Calculated properties

## dissociation of adsorbed H2 into 2 adsorbed H atoms on Ir(111) at an EtCp coverage of 1.2 nm⁻², periodic surface cell of 1.61 square nanometres
harmonic transition-state theory on RPBE//rev-vdW-DF2 results
remark: the saddle is mainly another motion than the bond's breaking
log10 of the forward rate constant in s⁻¹ (200 °C): 9.5
log10 of the forward rate constant in s⁻¹ (300 °C): 9.9
log10 of the forward rate constant in s⁻¹ (400 °C): 10.3
log10 of the backward rate constant in s⁻¹ (300 °C, per site at unit coverages): 7.9
log10 of the reaction probability per collision from the gas (300 °C, if the layer doesn't block it): -3.0

## reaction MoH(EtCp)* → MoH* + (EtCp)* on Mo(110)
harmonic transition-state theory on RPBE//rev-vdW-DF2 results
remark: the saddle has no imaginary mode on a rigid slab
log10 of the forward rate constant in s⁻¹ (200 °C): 9.9
log10 of the forward rate constant in s⁻¹ (300 °C): 10.5
log10 of the forward rate constant in s⁻¹ (400 °C): 10.8
log10 of the backward rate constant in s⁻¹ (300 °C, per site at unit coverages): 9.3

## breakdown of Ru(CH2CHCHCH2)(CO) already adsorbed on ruthenium (0001) into Ru(CO)* and CH2CHCHCH2*
harmonic transition-state theory on r2SCAN+rVV10//rev-vdW-DF2 results
remark: the same calculation in rev-vdW-DF2 missed its lab check on barriers
log10 of the forward rate constant in s⁻¹ (200 °C): 6.9
log10 of the forward rate constant in s⁻¹ (300 °C): 7.9
log10 of the forward rate constant in s⁻¹ (400 °C): 8.7
log10 of the backward rate constant in s⁻¹ (300 °C, per site at unit coverages): 9.0

## the reaction CH3CH* → CH3C* + H* on N-terminated ε-TaN(10-11)
harmonic transition-state theory on rev-vdW-DF2 results
remark: this method missed its lab check on barriers
log10 of the forward rate constant in s⁻¹ (200 °C): 9.9
log10 of the forward rate constant in s⁻¹ (300 °C): 10.5
log10 of the forward rate constant in s⁻¹ (400 °C): 10.9
log10 of the backward rate constant in s⁻¹ (300 °C, per site at unit coverages): 3.3

## reaction Mo((CH3)3CN)(NH2)* → Mo((CH3)3CNH)(NH)* on Mo/N-terminated β-Mo2N(001)
harmonic transition-state theory on r2SCAN+rVV10//rev-vdW-DF2 results
remark: the same calculation in rev-vdW-DF2 missed its lab check on barriers; the program warned about an electronic state; a much lower path may exist
log10 of the forward rate constant in s⁻¹ (200 °C): -14.6
log10 of the forward rate constant in s⁻¹ (300 °C): -9.7
log10 of the forward rate constant in s⁻¹ (400 °C): -6.3

## Cl-transfer step from adsorbed SiCl2(CH3)2 to the Ni(111) surface, SiCl2(CH3)2* → SiCl(CH3)2* + Cl*
harmonic transition-state theory on r2SCAN+rVV10//rev-vdW-DF2 results
remark: the same calculation in rev-vdW-DF2 missed its lab check on barriers; further bonds break past the saddle
log10 of the forward rate constant in s⁻¹ (200 °C): 6.8
log10 of the forward rate constant in s⁻¹ (300 °C): 7.7
log10 of the forward rate constant in s⁻¹ (400 °C): 8.3
log10 of the backward rate constant in s⁻¹ (300 °C, per site at unit coverages): -4.1
log10 of the reaction probability per collision from the gas (300 °C): -3.0

## the reaction Al(C2H5)3F* + IrF5* → Al(C2H5)2F* + Ir(C2H5)F5* on Al/Ir-terminated IrAl(110)
harmonic transition-state theory on rev-vdW-DF2 results
remark: this method missed its lab check on barriers; a bond is so stretched that an adsorbate may be little more than its pieces; a lower path, on which other bonds change too, may exist; a lower minimum lies just before the saddle; only an estimate, as no saddle converged; further bonds break past the saddle
log10 of the forward rate constant in s⁻¹ (200 °C, per site at unit coverages): -8.8
log10 of the forward rate constant in s⁻¹ (300 °C, per site at unit coverages): -4.7
log10 of the forward rate constant in s⁻¹ (400 °C, per site at unit coverages): -1.9

## TiSi(210) surface reaction SiBr2I* → SiBrI* + Br* (Si-terminated slab, cell edges b < c < a)
harmonic transition-state theory on RPBE//rev-vdW-DF2 results
remark: the saddle is mainly another motion than the bond's breaking
log10 of the forward rate constant in s⁻¹ (200 °C): 11.4
log10 of the forward rate constant in s⁻¹ (300 °C): 11.6
log10 of the forward rate constant in s⁻¹ (400 °C): 11.7
log10 of the backward rate constant in s⁻¹ (300 °C, per site at unit coverages): 9.7